Computed values

formula & symmetry & theory & result \\
\hline
monoclinic Ca3InN3 & P2_1/c & r2SCAN & minimum In–N interatomic distance 2.11 angstrom; minimum Ca–N interatomic distance 2.33 angstrom \\
orthorhombic K3LiPb2Sn2 & Cmcm & r2SCAN & minimum Li–Pb interatomic distance 2.94 angstrom; shortest Sn–Sn distance 3.02 angstrom; minimum K–Pb interatomic distance 3.51 angstrom \\
monoclinic BaPt2SnSb & P2_1/m & r2SCAN & minimum Pt–Sb interatomic distance 2.71 angstrom; minimum Pt–Sn interatomic distance 2.72 angstrom; minimum Ba–Pt interatomic distance 3.21 angstrom \\
triclinic Ba6Mg11F34 & P-1 & r2SCAN & minimum Mg–F interatomic distance 1.93 angstrom; minimum Ba–F interatomic distance 2.59 angstrom \\
Sr2La3NpN6 & C2/m & r2SCAN & minimum Np–N interatomic distance 2.23 angstrom; minimum La–N interatomic distance 2.42 angstrom; minimum Sr–N interatomic distance 2.71 angstrom \\
monoclinic TiMo5 & C2/m & r2SCAN & shortest Mo–Mo distance 2.69 angstrom; minimum Ti–Mo interatomic distance 2.72 angstrom \\
BaMgIrIn2 & P4/mmm & r2SCAN & minimum Mg–Ir interatomic distance 2.56 angstrom; minimum Ir–In interatomic distance 2.59 angstrom; minimum Ba–In interatomic distance 3.64 angstrom \\
monoclinic Ta3PtN & P2_1/m & r2SCAN & minimum Ta–N interatomic distance 2.14 angstrom; minimum Ta–Pt interatomic distance 2.75 angstrom \\
monoclinic Na3LuF7 & Cm & r2SCAN & minimum Lu–F interatomic distance 2.12 angstrom; minimum Na–F interatomic distance 2.24 angstrom \\
rhombohedral Ti8C5 & R-3m & r2SCAN & minimum Ti–C interatomic distance 2.07 angstrom \\
Sr2Pt6GeSi & C2/m & r2SCAN & minimum Pt–Si interatomic distance 2.41 angstrom; minimum Pt–Ge interatomic distance 2.48 angstrom; minimum Sr–Pt interatomic distance 3.10 angstrom \\
orthorhombic RhSbO4 & Pnc2 & r2SCAN & minimum Sb–O interatomic distance 1.98 angstrom; minimum Rh–O interatomic distance 2.01 angstrom \\
cubic V6GeSb & Pm-3 & r2SCAN & shortest V–V distance 2.32 angstrom; minimum V–Ge interatomic distance 2.68 angstrom; minimum V–Sb interatomic distance 2.72 angstrom \\
rhombohedral Na2ScInBr6 & R3 & r²SCAN+rVV10 & minimum Sc–Br interatomic distance 2.64 angstrom; minimum Na–Br interatomic distance 2.89 angstrom; minimum In–Br interatomic distance 3.10 angstrom \\
monoclinic Cr2(PO4)I & P2_1/c & r²SCAN+U & minimum P–O interatomic distance 1.49 angstrom; minimum Cr–O interatomic distance 1.96 angstrom; minimum Cr–I interatomic distance 2.85 angstrom \\
monoclinic Cu2Au3Zn2 & C2/m & r2SCAN & shortest Cu–Cu distance 2.54 angstrom; minimum Au–Zn interatomic distance 2.56 angstrom; minimum Cu–Au interatomic distance 2.60 angstrom \\
cubic HfNi4Zn & F-43m & r2SCAN & shortest Ni–Ni distance 2.35 angstrom; minimum Hf–Ni interatomic distance 2.77 angstrom; minimum Ni–Zn interatomic distance 2.77 angstrom \\
Hf10FeSb5 & I422 & r2SCAN & minimum Fe–Sb interatomic distance 2.78 angstrom; shortest Hf–Hf distance 2.78 angstrom; minimum Hf–Fe interatomic distance 2.84 angstrom; minimum Hf–Sb interatomic distance 2.90 angstrom \\
monoclinic Sr2Pd6GaGe & C2/m & r2SCAN & minimum Pd–Ge interatomic distance 2.46 angstrom; minimum Pd–Ga interatomic distance 2.51 angstrom; minimum Sr–Pd interatomic distance 3.15 angstrom \\
trigonal AgIr2O6 & P-31m & r2SCAN & minimum Ir–O interatomic distance 1.95 angstrom; minimum Ag–O interatomic distance 2.33 angstrom \\
cubic TaRuRhAl & F-43m & r2SCAN & minimum Ru–Al interatomic distance 2.67 angstrom; minimum Ta–Rh interatomic distance 2.67 angstrom; minimum Ta–Ru interatomic distance 2.67 angstrom \\
Y2RuAuGa4 & Amm2 & r2SCAN & shortest Ga–Ga distance 2.57 angstrom; minimum Ru–Ga interatomic distance 2.60 angstrom; minimum Au–Ga interatomic distance 2.66 angstrom; minimum Y–Ru interatomic distance 2.93 angstrom; minimum Y–Au interatomic distance 2.97 angstrom \\
tetragonal Sr2Au7Bi & P-4m2 & r2SCAN & shortest Au–Au distance 2.64 angstrom; minimum Au–Bi interatomic distance 2.93 angstrom; minimum Sr–Au interatomic distance 3.28 angstrom \\
monoclinic Au6In2Sn & C2/m & r2SCAN & shortest Au–Au distance 2.79 angstrom; minimum Au–In interatomic distance 2.80 angstrom; minimum Au–Sn interatomic distance 2.81 angstrom \\